Calculated properties

formula; space group; system; method; result
trigonal Sr3Fe2SnO9; P-3m1, No. 164; 119Sn Mössbauer spectrum; r²SCAN; "Sn isomer shift relative to CaSnO3 or SnO2 0.08 mm/s; Mössbauer quadrupole splitting of tin 0.07 mm/s; Vzz(Sn) -0.89 ×10²¹ V/m²; tin electric field gradient (EFG) asymmetry parameter 0.00"
Ca2Pt2Ga3Sn; Cm; 119Sn Mössbauer spectrum; r²SCAN; "Sn isomer shift relative to CaSnO3 or SnO2 1.83 mm/s; Mössbauer quadrupole splitting of tin -0.79 mm/s; Vzz(Sn) 9.57 ×10²¹ V/m²; tin electric field gradient (EFG) asymmetry parameter 0.02"
monoclinic Mg3In4Sn; C2/m, No. 12; 119Sn Mössbauer spectrum; r²SCAN; "Sn isomer shift relative to CaSnO3 or SnO2 2.49 mm/s; Mössbauer quadrupole splitting of tin 1.68 mm/s; Vzz(Sn) -18.3 ×10²¹ V/m²; tin electric field gradient (EFG) asymmetry parameter 0.84"
tetragonal SrIrPdGaSn; P4/nmm, No. 129; 119Sn Mössbauer spectrum; r²SCAN; "Sn isomer shift relative to CaSnO3 or SnO2 1.75 mm/s; Mössbauer quadrupole splitting of tin 0.40 mm/s; Vzz(Sn) -4.78 ×10²¹ V/m²; tin electric field gradient (EFG) asymmetry parameter 0.00"
face-centered cubic tin; -; 119Sn Mössbauer spectrum; r²SCAN; "Sn isomer shift relative to CaSnO3 or SnO2 2.97 mm/s; Mössbauer quadrupole splitting of tin 0.00 mm/s"
tetragonal Al2SnTe; I-42d, No. 122; 119Sn Mössbauer spectrum; r²SCAN+rVV10; "Sn isomer shift relative to CaSnO3 or SnO2 1.74 mm/s; Mössbauer quadrupole splitting of tin 0.06 mm/s; Vzz(Sn) -0.78 ×10²¹ V/m²; tin electric field gradient (EFG) asymmetry parameter 0.00"
cubic MgZrRuSn; F-43m, No. 216; 119Sn Mössbauer spectrum; r²SCAN; "Sn isomer shift relative to CaSnO3 or SnO2 1.27 mm/s; Mössbauer quadrupole splitting of tin 0.00 mm/s"
trigonal TlAgSnF6; P312, No. 149; 119Sn Mössbauer spectrum; r²SCAN; "Sn isomer shift relative to CaSnO3 or SnO2 -0.23 mm/s; Mössbauer quadrupole splitting of tin -0.14 mm/s; Vzz(Sn) 1.67 ×10²¹ V/m²; tin electric field gradient (EFG) asymmetry parameter 0.00"
Ca2Sn3O8; P63mc; 119Sn Mössbauer spectrum; r²SCAN; "Sn isomer shift relative to CaSnO3 or SnO2 0.24 mm/s; Mössbauer quadrupole splitting of tin -1.12 mm/s; Vzz(Sn) 13.4 ×10²¹ V/m²; tin electric field gradient (EFG) asymmetry parameter 0.07"
monoclinic La5Sn; C2/m, No. 12; 119Sn Mössbauer spectrum; r²SCAN; "Sn isomer shift relative to CaSnO3 or SnO2 1.82 mm/s; Mössbauer quadrupole splitting of tin -0.31 mm/s; Vzz(Sn) 3.48 ×10²¹ V/m²; tin electric field gradient (EFG) asymmetry parameter 0.63"
orthorhombic PdIn6Sn2; Amm2, No. 38; 119Sn Mössbauer spectrum; r²SCAN; "Sn isomer shift relative to CaSnO3 or SnO2 2.50 mm/s; Mössbauer quadrupole splitting of tin 0.45 mm/s; Vzz(Sn) -5.03 ×10²¹ V/m²; tin electric field gradient (EFG) asymmetry parameter 0.70"
tetragonal Ce2SnO2; I4/mmm, No. 139; 119Sn Mössbauer spectrum; r²SCAN; "Sn isomer shift relative to CaSnO3 or SnO2 2.16 mm/s; Mössbauer quadrupole splitting of tin 2.06 mm/s; Vzz(Sn) -24.8 ×10²¹ V/m²; tin electric field gradient (EFG) asymmetry parameter 0.00"
orthorhombic Mg14ZrSn; Amm2, No. 38; 119Sn Mössbauer spectrum; r²SCAN; "Sn isomer shift relative to CaSnO3 or SnO2 2.04 mm/s; Mössbauer quadrupole splitting of tin 1.51 mm/s; Vzz(Sn) -17.9 ×10²¹ V/m²; tin electric field gradient (EFG) asymmetry parameter 0.34"
orthorhombic Y3PdPt2InSn2; Amm2, No. 38; 119Sn Mössbauer spectrum; r²SCAN; "Sn isomer shift relative to CaSnO3 or SnO2 1.71 mm/s; Mössbauer quadrupole splitting of tin 0.54 mm/s; Vzz(Sn) -6.40 ×10²¹ V/m²; tin electric field gradient (EFG) asymmetry parameter 0.34"
tetragonal La6SnSb; P4/mmm, No. 123; 119Sn Mössbauer spectrum; r²SCAN; "Sn isomer shift relative to CaSnO3 or SnO2 1.75 mm/s; Mössbauer quadrupole splitting of tin -0.03 mm/s; Vzz(Sn) 0.32 ×10²¹ V/m²; tin electric field gradient (EFG) asymmetry parameter 0.00"
monoclinic In10SnS14; Pm, No. 6; 119Sn Mössbauer spectrum; r²SCAN; "Sn isomer shift relative to CaSnO3 or SnO2 3.67 mm/s; Mössbauer quadrupole splitting of tin 0.52 mm/s; Vzz(Sn) -6.04 ×10²¹ V/m²; tin electric field gradient (EFG) asymmetry parameter 0.53"
monoclinic Ag8Al2Sn; C2/m, No. 12; 119Sn Mössbauer spectrum; r²SCAN; Sn isomer shift relative to CaSnO3 or SnO2 2.05 mm/s
La6SnGe2Te3; C2/m; 119Sn Mössbauer spectrum; r²SCAN+rVV10; "Sn isomer shift relative to CaSnO3 or SnO2 2.02 mm/s; Mössbauer quadrupole splitting of tin 0.27 mm/s; Vzz(Sn) -2.93 ×10²¹ V/m²; tin electric field gradient (EFG) asymmetry parameter 0.91"
Ba3Au2Sn2; C2/m; 119Sn Mössbauer spectrum; r²SCAN; "Sn isomer shift relative to CaSnO3 or SnO2 2.06 mm/s; Mössbauer quadrupole splitting of tin -0.96 mm/s; Vzz(Sn) 10.9 ×10²¹ V/m²; tin electric field gradient (EFG) asymmetry parameter 0.58"
trigonal Sr2MgNiSn6; P-3m1, No. 164; 119Sn Mössbauer spectrum; r²SCAN; "Sn isomer shift relative to CaSnO3 or SnO2 2.26 mm/s; Mössbauer quadrupole splitting of tin -0.19 mm/s; Vzz(Sn) 2.04 ×10²¹ V/m²; tin electric field gradient (EFG) asymmetry parameter 0.82"
Ti2SnP; R3m; 119Sn Mössbauer spectrum; r²SCAN; "Sn isomer shift relative to CaSnO3 or SnO2 2.06 mm/s; Mössbauer quadrupole splitting of tin 2.05 mm/s; Vzz(Sn) -24.7 ×10²¹ V/m²; tin electric field gradient (EFG) asymmetry parameter 0.00"
cubic Cs2MnSnBr6; Fm-3m, No. 225; 119Sn Mössbauer spectrum; r²SCAN+rVV10; "Sn isomer shift relative to CaSnO3 or SnO2 4.15 mm/s; Mössbauer quadrupole splitting of tin 0.03 mm/s; Vzz(Sn) -0.32 ×10²¹ V/m²; tin electric field gradient (EFG) asymmetry parameter 0.00"
tetragonal SrPtSn2Ge; I4mm, No. 107; 119Sn Mössbauer spectrum; r²SCAN; "Sn isomer shift relative to CaSnO3 or SnO2 2.14 mm/s; Mössbauer quadrupole splitting of tin -1.62 mm/s; Vzz(Sn) 19.4 ×10²¹ V/m²; tin electric field gradient (EFG) asymmetry parameter 0.20"
Y3IrAl3Sn2; P-62m; 119Sn Mössbauer spectrum; r²SCAN; "Sn isomer shift relative to CaSnO3 or SnO2 1.76 mm/s; Mössbauer quadrupole splitting of tin 1.24 mm/s; Vzz(Sn) -14.9 ×10²¹ V/m²; tin electric field gradient (EFG) asymmetry parameter 0.00"
MgCoSn4; I4/mcm; 119Sn Mössbauer spectrum; r²SCAN; "Sn isomer shift relative to CaSnO3 or SnO2 2.35 mm/s; Mössbauer quadrupole splitting of tin 0.61 mm/s; Vzz(Sn) -7.15 ×10²¹ V/m²; tin electric field gradient (EFG) asymmetry parameter 0.48"
cubic YNiPdSn; F-43m, No. 216; 119Sn Mössbauer spectrum; r²SCAN; "Sn isomer shift relative to CaSnO3 or SnO2 1.50 mm/s; Mössbauer quadrupole splitting of tin 0.00 mm/s"
cubic MgRuPdSn; F-43m, No. 216; 119Sn Mössbauer spectrum; r²SCAN; "Sn isomer shift relative to CaSnO3 or SnO2 1.26 mm/s; Mössbauer quadrupole splitting of tin 0.00 mm/s"
Au7Sn2Ge2; C2/m; 119Sn Mössbauer spectrum; r²SCAN; "Sn isomer shift relative to CaSnO3 or SnO2 2.46 mm/s; Mössbauer quadrupole splitting of tin 0.47 mm/s; Vzz(Sn) -5.19 ×10²¹ V/m²; tin electric field gradient (EFG) asymmetry parameter 0.75"
orthorhombic ordered V3Sn0.5Ge0.5; Amm2, No. 38; 119Sn Mössbauer spectrum; r²SCAN; "Sn isomer shift relative to CaSnO3 or SnO2 1.49 mm/s; Mössbauer quadrupole splitting of tin -0.08 mm/s; Vzz(Sn) 0.90 ×10²¹ V/m²; tin electric field gradient (EFG) asymmetry parameter 0.30"
pyrochlore lutetium stannate; -; 119Sn Mössbauer spectrum; r²SCAN; "Sn isomer shift relative to CaSnO3 or SnO2 0.12 mm/s; Mössbauer quadrupole splitting of tin -0.90 mm/s; Vzz(Sn) 10.8 ×10²¹ V/m²; tin electric field gradient (EFG) asymmetry parameter 0.00"
tetragonal ScMg2SnC; P4/mmm, No. 123; 119Sn Mössbauer spectrum; r²SCAN; "Sn isomer shift relative to CaSnO3 or SnO2 1.95 mm/s; Mössbauer quadrupole splitting of tin -0.89 mm/s; Vzz(Sn) 10.7 ×10²¹ V/m²; tin electric field gradient (EFG) asymmetry parameter 0.00"
NaAgSnBr6; P312; 119Sn Mössbauer spectrum; r²SCAN+rVV10; "Sn isomer shift relative to CaSnO3 or SnO2 1.08 mm/s; Mössbauer quadrupole splitting of tin 0.00 mm/s"